Calculated properties

* cubic Sc₂O₃, Mo at an interstitial site, with the pure elements as reservoirs: DFT-HSE06 (remark: a lower state may be missing; a hybrid suits this metal reservoir poorly; not checked against measurements) E_f(q = +1, E_F = E_VBM) 0.95 eV, E_f(q = 0, E_F = E_VBM) 5.27 eV
* gas-phase ion-pair formation e⁻ + Nb(NMe2) → Nb⁻ + NMe2⁺ (rearranged) + e⁻: ωB97M-V//ωB97X-D3(BJ) (remark: not checked against measurements; an atom's spin-orbit lowering may be too small) thermochemical reaction threshold ΔE(0 K) 8.40 eV
* 3C-SiC (F4̄3m), pair made of substitutional N on the C site and a missing Si atom, in its lowest form at each charge: DFT-HSE06 (remark: the spin is unsure; not checked against measurements) Ω_rel at q = 0 0.8 Å3, (dE_f/dε_∥)_min over orientations, (001) biaxial strain, tension positive, q = 0 -29 meV/%, (dE_f/dε_∥)_max over orientations, (001) biaxial strain, tension positive, q = 0 -9 meV/%, dE_f/dε for uniaxial stress ∥ [110] (ε > 0 in tension, q = 0, min. over orientations) -38 meV/%, maximum ∂E_form/∂ε over orientations, uniaxial tension along [110] with lateral relaxation, charge state 0 27 meV/%
* β-Si₃N₄(0001) (NH₂: 6.0 nm⁻², NH: 6.0 nm⁻²), band of the Si-N stretch of NH2 bonded to Hf and Si (3 modes per cell) at the reacting site after the step N-H* + HfI4 → N-HfI3* + HI, 1.5 nm² cell: r²SCAN+rVV10 (remark: not checked against measurements; the product may have lower forms) IR intensity per cell with the field normal to the surface 140 km/mol
* zircon (ZrSiO₄), Au at an interstitial site: DFT-HSE06 (remark: a lower state may be missing; the guest may have taken a host atom's site; spin-orbit coupling matters here, and is left out; the carriers may be the host's own; less sure for a partly filled d or f shell; the host's gap may be too narrow; this method missed its lab check) (+/-) level relative to the valence band maximum 4.40 eV, (+/-) level's depth below the conduction band minimum 2.05 eV
* F on O's site in amorphous In2O3, at an O site originally bonded to In at 2.07 Å, In at 2.08 Å, In at 2.14 Å: DFT-HSE06 (remark: a learned potential made the glass; not checked against measurements; one site in one model) Fermi level, counted upwards from the conduction band minimum, at which the ion takes two electrons and parts into a neutral O vacancy and a distant ion (charge +1) 0.93 eV
* the reaction cyclo[C(CH2CH3)(SiI2)CHCHCHCH]* → (EtCp)* + SiI2* on Ni/Si-terminated NiSi(010) (axes b < a < c): harmonic transition-state theory on optB88-vdW//rev-vdW-DF2 (remark: the same calculation in rev-vdW-DF2 missed its lab check on barriers; a lower path, on which other bonds change too, may exist; only an estimate, as no saddle converged) decadic logarithm of the forward rate coefficient in s⁻¹ at 200 °C 1.9, decadic logarithm of the forward rate coefficient in s⁻¹ at 300 °C 4.1, decadic logarithm of the forward rate coefficient in s⁻¹ at 400 °C 5.6, log10 of the reverse rate coefficient in s⁻¹ per surface site at 300 °C, for unit coverages of the reacting species -0.1
* amorphous InGaZnO4 with 6.9 OH per nm², band of the torsion of OH bonded to Si (one mode per cell) at the reacting site after the step O-Si(SiCl3)Cl2* + H2O → O-Si(SiCl3)Cl(OH)* + HCl (earlier: Si2Cl6 binds at O-H and loses Cl as HCl; SiCl3 = trichlorosilyl), 1.2 nm² cell: DFT-PBEsol (remark: not checked against measurements; one small patch, and a learned potential made the glass; another conformer than in r2SCAN+rVV10; the product may have lower forms) IR intensity per cell with the field normal to the surface 2.4 km/mol
* amorphous indium gallium zinc oxide with an atomic ratio of In:Ga:Zn = 4:2:3, In atom (neighbours O at 2.11, 2.13, 2.14 and 2.22 Å; nearest metal Ga at 3.14 Å; 1.69 Å from the defect) with the most spin in its sphere at an O vacancy with one H 3.5 Å away (charge 0; as H on metal; the missing O was bonded to 1 In, 1 Ga and 2 Zn; the metals nearest to the vacant site are In at 1.7 Å, In at 2.2 Å, In at 2.3 Å, Zn at 2.9 Å and Ga at 3.4 Å): DFT-r2SCAN (remark: not checked against measurements; a learned potential made the glass; this method's Ga and In couplings were 30 to 70% too small in two measured radicals; the isotropic part lacks core polarization; this form is never the stable one in HSE06) A_iso(¹¹⁵In) 2253 MHz, ¹¹⁵In HFCC (smallest-magnitude principal component) 2171 MHz, principal hyperfine parameter A_ii of ¹¹⁵In (second largest in magnitude) 2174 MHz, principal value of A(¹¹⁵In) with the largest magnitude 2415 MHz
* O-vacancy–2H complex near the interface of a SiO₂ overlayer on the polar GaN faces, 2.5 Å into the amorphous SiO2 from interface 1, the Ga face, (0001), of GaN against SiO2: DFT-HSE06 (remark: one site in one model) net magnetic moment (spin only) in charge state 0 0.00 μ_B
* layered hexagonal (held flat) ZnO with Ge on 4.17% of the cation sites and compensating vacancies on 4.17% of the cation sites, stress-free, one quasi-random Zn44Ge2O48 cell: r²SCAN+rVV10 volume per cation site 22.29 Å3, c-to-a ratio 1.301
* alpha-quartz SiO2 (P3221), S on O's site next to Sn on Si's site, charge +3, spin 1/2, about C1 symmetry, nucleus: S with 2 O at 1.55 Å, part of the defect and with the most spin: DD-PBE0 on HSE06 geometries Voronoi atomic spin population ρ 0.660 electrons
* hydrogen interstitial (H_i) in amorphous In-W oxide with In:W = 5:1, 165-atom sample no. 6: HSE06 + transition-state theory with r²SCAN prefactors (remark: a learned potential made the glass; the activation energy is too high, to judge by measurements on In-Ga-Zn oxides) log D (base 10, D in cm²/s) for the +1 charge state at 100 °C -19.7, log D (base 10, D in cm²/s) for the +1 charge state at 200 °C -15.5, log D (base 10, D in cm²/s) for the +1 charge state at 300 °C -12.8, log D (base 10, D in cm²/s) for the +1 charge state at 400 °C -10.9
* gaseous CoCp(PF3)⁺, quartet, cation of: (cyclopentadienyl)(trifluorophosphine)cobalt: ωB97X-D3(BJ) (remark: a ground state's spin is unsure) zero point energy (ZPE) 2.604 eV
* gaseous BMe(OtBu), name: (tert-butoxo)(methyl)boron: binary-encounter-Bethe (BEB) theory on Hartree-Fock orbitals with an ωB97M-V threshold (remark: this method missed its lab check) maximum total electron-impact ionization cross section 16.5 Å²
* RhCl(CO)₂ adsorbate on RhSi(011) in the MnP structure type (axis setting b < a < c), Si-terminated and precovered with 7.6 Cl atoms per nm², 1.58 nm² cell: rev-vdW-DF2 (remark: the layer rearranges into a higher form than its reference, and a lower one may exist; an adsorbed state may be short-lived) Rh–Cl bond length in the adsorbate 2.66 Å